We ran DFT (r2SCAN) on K3Na4Mn12Ga4As12Te4 (P-3m1, trigonal) and found that its mean atomic volume is 25.1 Å³ per atom.